Computed values

At the PET-OMat-S (machine-learned potential) level, Ge2 Ir1 (#140) (remark: without LO-TO splitting) shows a highest zone-center phonon of 251 cm⁻¹.
According to DFT (PBEsol), Lu2 Pd1 Pt1 (#225) (remark: without LO-TO splitting) has a highest zone-center phonon of 131 cm⁻¹.